formula; case; functional; remark; nuclear quadrupole interaction constant C_Q(¹¹⁵In) [MHz]; quadrupole asymmetry parameter η
low-density amorphous structure of InGaZnO₄ at 5.24 grams per cubic centimetre; "In atom (bonded to 6 O; 2.86 Å from the defect) at interstitial H (charge +1; as a hydroxyl; nearest metals Zn at 2.6 Å, Zn at 2.6 Å, In at 2.8 Å, In at 2.9 Å and Ga at 3.2 Å)"; DFT-r2SCAN; "such values missed their lab check, which had only other elements; a learned potential made the glass"; 265; 0.46